First-principles data

When ScFe2Si2 (001) [I4/mmm] is calculated with r2SCAN meta-GGA (remark: on (001), nearest to Sc and Si), the barrier to splitting adsorbed NH3 in r2SCAN is 0.71 eV, the transition-state energy for splitting NH3 in r2SCAN is -0.39 eV and the energy of NH3's fragments side by side in r2SCAN is -1.10 eV.